Simulation summary

BaSr3Ca2O6 (C2/m) / rigid-ion Morse (force field) (remark: doubtful: the cell and its end members may not have kept one structure) / energy of mixing ΔE_mix (reference states: SrCaO₂ and BaSrO₂, both in space group P4/mmm): -1.262 meV per atom